Simulation summary

Within r2SCAN meta-GGA, the Pd_Hf defect in monoclinic hafnium oxide (P2₁/c) (net spin 0 μB at charge 0 and 1 μB at charge -1) (remark: the host also self-traps holes; such values missed their lab check) is found to have a PL FWHM (0 K, hole capture, initial charge -1) of 0.51 eV.